1. (100)-oriented Ga$_2$InZnBa surface (Imm2), 11.3-Å-thick slab: DFT-r2SCAN surface energy 0.74 J/m2
2. (11$\bar{2}$0)-oriented Ti$_4$C$_3$Bi surface (R$\bar{3}$m), 6.3-Å-thick slab: DFT-r2SCAN density of states within about 0.2 eV of the Fermi level 0.646 states/eV per atom
3. CaF2-type cobalt disilicide, Cr$_{\mathrm{Si}}$, site fraction 1/16: BEEF-vdW substitution energy 0.68 eV
4. GaPd$_9$Zr$_2$ (P4/mmm), Ta$_{\mathrm{Zr}}$, site fraction 1/4: vdW-DF2 substitution energy 1.53 eV
5. Sc$_3$SiSe$_2$ (C2/c): DFT-PBEsol bulk modulus 87 GPa
6. Mg2Ag2Ga2Se5I (P1), close pair: r2SCAN+SOC (remark: doubtful: it includes the strain energy of another functional's geometry) interaction energy of the pair (negative for attraction) -0.780 eV
7. Al$_3$Zn$_4$AgBa$_2$ (P$\bar{4}$m2), Li$_{\mathrm{Ag}}$, site fraction 1/4: DFT-r2SCAN substitution energy -0.04 eV
8. (11$\bar{2}$0)-oriented AlHf$_4$C$_2$Se surface (P$\bar{6}$m2), 5.0-Å-thick slab: DFT-PBEsol surface energy 2.40 J/m2
9. ZnCu$_6$Au$_5$ (Immm): DFT-HSE06 density of states within about 0.4 eV of the Fermi level 0.236 states/eV per atom
10. In$_2$Mg$_6$N (Fm$\bar{3}$m), V$_{\mathrm{In}}^{0}$, 72-atom cell, μ$_i$ = μ$_i$(pure element): DFT-PBEsol formation energy 0.85 eV
11. Pt$_3$TaSe$_8$ (P$\bar{3}$m1), Pt$_{\mathrm{Se}}^{0}$ (site 1 of 4), calculated in a cell of 36 atoms: HSEsol density of states within about 0.4 eV of the Fermi level 0.171 states/eV per atom
12. AlGaO$_3$ (Cm), Ga$_{\mathrm{Al}}^{0}$ (site 1 of 3), 30-atom cell, μ$_i$ = μ$_i$(pure element): r2SCAN+D4 formation energy 3.29 eV
13. (110)-oriented FeZr$_3$ surface (P4/mmm), 9.0-Å-thick slab: PBEsol+DMFT theoretical band gap 0.00 eV
14. PtZn2Al (P63/mmc), Si substituting for Al, 1 in 8: GAM substitution energy -0.35 eV
15. (100)-oriented Sc$_3$SiN surface (P4/mbm), 9.1-Å-thick slab: BEEF-vdW work function 2.78 eV
16. SnZn$_2$Si$_2$O$_8$ (C2/m), Zn$_{\mathrm{Si}}^{0}$, calculated in a cell of 26 atoms: WC (remark: doubtful: the moment doesn't fit the electron count, so bands are partly filled on this k-mesh) net spin moment of the cell 0.517 μB, largest spin moment on one atom 0.118 μB
17. AuCsTe (Pmma): HSE03+SOC theoretical band gap 1.60 eV
18. ScY$_2$MgC (P4/mmm), Hf$_{\mathrm{Sc}}$, site fraction 1/6: HISS density of states within about 0.4 eV of the Fermi level 0.525 states/eV per atom
19. tetragonal Fe2B (I4/mcm), neutral B-on-Fe antisite, 24-atom cell, Fe-rich: SevenNet-0 (machine-learned potential) formation energy 3.12 eV
20. (0001)-oriented CdSb$_2$ surface (P$\bar{3}$m1), 21.9-Å-thick slab: vdW-DF3-opt1 (remark: doubtful: it includes the strain energy of another functional's geometry) surface energy 0.91 J/m2
21. LaAuGaAl2 (Imm2): DFT-PBEsol lowest optical phonon at the zone centre (negative if imaginary) 68.20 cm⁻¹
22. yttrium scandate (Imma), Ba$_{\mathrm{Y}}$, 25% Ba-doped: r2SCAN+SOC theoretical widest gap near the Fermi level 4.048 eV, theoretical gap between filled and empty levels 0.082 eV [observed: YScO3 (phase not stated): band gap 5.8 eV (film, co-sputtered on Ge)]
23. IrBi2 (C2/m), (110) surface, 7.8 Å film: DFT-r2SCAN work function 4.43 eV
24. InScS$_2$ (P6$_3$/mmc): DFT-PBEsol bulk modulus 54 GPa
25. Sn$_4$ZrSe$_{10}$ (P$\bar{3}$m1), V$_{\mathrm{Sn}}^{0}$ (site 2 of 2), 45-atom cell, μ$_i$ = μ$_i$(pure element): DFT (LDA) (remark: doubtful: it includes the strain energy of another functional's geometry) formation energy 4.27 eV
26. Sn$_2$Al$_3$ZnCa$_3$ (P31m), Ge$_{\mathrm{Sn}}$, site fraction 1/12: HISS density of states within about 0.4 eV of the Fermi level 0.273 states/eV per atom
27. InAu$_3$Pd$_2$ (Fddd): DFT-r2SCAN formation energy -0.28 eV/atom
28. plutonium oxychloride (P4/nmm): DFT-r2SCAN (remark: doubtful) density of states within about 0.2 eV of the Fermi level 0.627 states/eV per atom, spin polarisation near the Fermi level 100 %
29. KCs$_2$I$_3$, film with its surfaces parallel to the (11$\bar{2}$0) planes, ≈10-Å-thick layer, film plane {110} in the underlying cubic frame, outermost Cs exchanged for Tl: DFT-PBEsol electron affinity 2.49 eV
30. GaRu$_4$Y$_5$ (P4/mmm), V$_{\mathrm{Y}}^{0}$ (13-fold site), calculated in a cell of 40 atoms: mTASK density of states within about 0.4 eV of the Fermi level 0.583 states/eV per atom
31. Nb$_{11}$Ta, film with its surfaces parallel to the (001) planes, roughly 15 Å in thickness, outermost Nb sites occupied by W: DFT-PBEsol theoretical band gap 0.00 eV
32. Pb$_2$SrCs$_2$Se$_4$ (C2/m), Se$_{\mathrm{Pb}}^{0}$, 27-atom cell, μ$_i$ = μ$_i$(pure element): optB88-vdW (remark: doubtful: it includes the strain energy of another functional's geometry) formation energy 1.32 eV